First-principles data

LDA gives the MoSiC2(11-20) surface (R3m, rhombohedral) (9.3 Å slab) a work function of 4.84 eV.
vdW-DF2 predicts that Ge substituting for Ag (GeAg) in α-AgGaO2 (site fraction 1/7) (remark: doubtful) has a net spin moment of the cell of 0.481 μB and a largest spin moment on one atom of 0.191 μB.
HSE06 gives neutral interstitial He (He_i) in CoNi2Ga6 (P-3m1, trigonal) (36-atom supercell, referenced to the pure elements) (remark: doubtful: it includes the strain energy of another functional's geometry) a defect formation energy of 3.36 eV.
TM predicts that Co substituting for Ni (CoNi) (12-fold site) in LaNi6Cu6 (C2/m, monoclinic) (site fraction 1/12) (remark: doubtful: it includes the strain energy of another functional's geometry) has a substitution energy of 0.49 eV.
PBEsol predicts that Eu substituting for Gd (EuGd) in fergusonite GdNbO4 (site fraction 1/4) has a lattice constant a of 7.062 Å, a lattice constant b of 11.02 Å, a lattice constant c of 5.088 Å, a mean distance from the doped site to its 8 nearest neighbours of 2.389 Å and a change in volume per atom of 0.161 %.
PBEsol gives Mg4In3 (P63/m, hexagonal) an energy of formation of -0.08 eV/atom.
SOGGA11 gives a neutral N vacancy (VN) (site 2 of 2) in Sc3Hf2ZrN6 (C2/m, monoclinic) (36-atom supercell, referenced to the pure elements) (remark: doubtful: it includes the strain energy of another functional's geometry) a defect formation energy of 3.65 eV.
r2SCAN gives BaLaTe2 (P63/mmc) a density of states within about 0.4 eV of the Fermi level of 0.523 states/eV per atom.
GAM predicts that Na substituting for Mg (NaMg) (site 1 of 2) in Mg2SiO4 (P-3m1, trigonal) (site fraction 1/12) has a net spin moment of the cell of 0.999 μB and a largest spin moment on one atom of 0.061 μB.
r2SCAN+SOC gives the ZrPd2Cu(100) surface (Pmmn, orthorhombic) (9.1 Å slab) (remark: doubtful: it includes the strain energy of another functional's geometry) a surface energy of 1.68 J/m2.
r2SCAN gives Cs2PbGe2Te4 (C2/m, monoclinic) a volume of 38.0 Å³/atom.
HLE17 gives the (110) surface of Pt4Pd4Zn (I4/mmm) (17.4 Å film) a density of states within about 0.2 eV of the Fermi level of 1.177 states/eV per atom.
rMS-RPBEl gives Cu substituting for Co (CuCo) in CoIn5 (I4/mcm, tetragonal) (site fraction 1/4) (remark: doubtful: it includes the strain energy of another functional's geometry) a substitution energy of -0.32 eV.
r2SCAN gives Br substituting for S (BrS) (site 2 of 3) in orthorhombic Cu3AsS4 (site fraction 1/16) a substitution energy of 0.25 eV.
HSE06 gives a neutral Cu vacancy (VCu) (6-fold site) in Zr2Cu2P3 (P-1, triclinic) (28-atom supercell, referenced to the pure elements) (remark: doubtful: it includes the strain energy of another functional's geometry) a defect formation energy of 0.41 eV.
r2SCAN gives Mg substituting for Hg in Cd3HgS4 (Pm) (1 in 4) a lattice constant a of 6.767 Å, a lattice constant b of 4.159 Å, a lattice constant c of 7.203 Å, a mean distance from the doped site to its 4 nearest neighbours of 2.459 Å and a change in volume per atom of -0.854 %.
r2SCAN predicts that CuNiZn2Ge (P2/m, monoclinic) has a density of states within about 0.4 eV of the Fermi level of 0.267 states/eV per atom.
LDA gives Bi substituting for Se (BiSe) (site 2 of 2) in CdZnSeTe (I212121, orthorhombic) (site fraction 1/8) (remark: doubtful) a net spin moment of the cell of 0.181 μB and a largest spin moment on one atom of 0.057 μB.
SCAN predicts that the Pb4SSe3(010) surface (C2/m, monoclinic) (10.7 Å slab) has a calculated band gap of 0.45 eV.
PBEsol gives the Li2InSbSe4(100) surface (I-4m2, tetragonal) (8.4 Å slab) a surface energy of 0.30 J/m2.
PBEsol predicts that In substituting for Ge (InGe) in Cr3GeC (Cmcm, orthorhombic) (site fraction 1/6) (remark: doubtful) has a net spin moment of the cell of 3.042 μB.
HISS gives Hf2MnCo3 (R-3m) a net moment of 1.00 μB/atom.
r2SCAN+SOC gives the Au8Ag(110) surface (I4/mmm, tetragonal) (6.1 Å slab) a calculated band gap of 0.00 eV.
MS-B86bl predicts that the Zr3CoNi2Al3(10-10) surface (P-62m, hexagonal) (5.9 Å slab) has a work function of 3.36 eV.
HSE06 predicts that MgPb3Se2Te2 (R3m, rhombohedral) has a calculated widest gap near the Fermi level of 0.938 eV and a calculated gap between filled and empty levels of 0.938 eV.
TM predicts that the (101) surface of Mg5Y (P4/mmm) (10.0 Å film) has a work function of 3.66 eV.
PBEsol predicts that Zn5SSe2Te2 (Cm, monoclinic) (remark: doubtful) has a hole mass (harmonic mean over directions) of 0.219 m_e.
LDA predicts that a neutral As vacancy (VAs) (site 1 of 2) in Ca8As5S (I-4, tetragonal) (28 atoms per supercell) has a density of states within about 0.4 eV of the Fermi level of 0.102 states/eV per atom.
PBEsol gives the Sc5AsSe4(100) surface (Immm, orthorhombic) (7.6 Å slab) a work function of 3.51 eV.
PBEsol predicts that the LaPdCuGa(11-20) surface (R3m, rhombohedral) (4.3 Å slab) has a density of states within about 0.2 eV of the Fermi level of 0.901 states/eV per atom.
PBEsol gives neutral antisite Y on the Pd sublattice (YPd) (site 3 of 4) in YNb2Pd9 (I4/mmm, tetragonal) (24-atom supercell, referenced to the pure elements) a defect formation energy of 1.08 eV.
HSE06 predicts that the (010) surface of ThTlTe2Br (P21/m) (6.7 Å film) has a calculated smallest direct gap of 1.910 eV.